Simulation summary

formula & symmetry & system & functional & result \\
\hline
InSc$_2$BiN$_4$ & P4/mmm & +1% biaxial strain parallel to (001) & DFT (PBEsol) & out-of-plane strain normal to (001) -0.636 % \\
GaBePt$_2$ & Fm-3m & - & SevenNet-0 (machine-learned potential) & lowest optical phonon frequency at Γ (imaginary shown as negative) -155.7 cm⁻¹ \\
GaIn$_2$Sb$_3$ & P3m1 & - & DFT (PBEsol) & V/N 32.6 Å³/atom \\
ZrNbN2 & P-6m2 & +4.5% uniaxial strain along [11-20] & DFT (PBE) & near-Fermi-level density of states (DOS, window half-width ≈ 0.2 eV) 0.444 states/eV per atom; mean Fermi speed 4.126 10⁵ m/s; E$_{strained}$ − E$_{unstrained}$ 28.39 meV/atom; σ (uniaxial, tension positive) 17.21 GPa \\
MoNbS$_4$ & P-6m2 & - & optB88-vdW & near-Fermi-level density of states (DOS, window half-width ≈ 0.2 eV) 0.443 states/eV per atom \\
Sn$_3$HfO$_8$ & I-42m & at 10 GPa & DFT (PBEsol) & V/N 10.8 Å³/atom \\
GaAl$_2$In$_3$Se$_4$Te$_2$ & - & 2D slab, uniaxial Δa/a$_0$ = +3% at fixed transverse dimensions, with a the shortest lattice vector & DFT (PBEsol) & calculated direct band gap 1.568 eV \\
chalcopyrite magnesium silicon nitride & - & ε_[110] = +1%, uniaxial & DFT (PBEsol) & lowest optical phonon frequency at Γ (imaginary shown as negative) 285.7 cm⁻¹ \\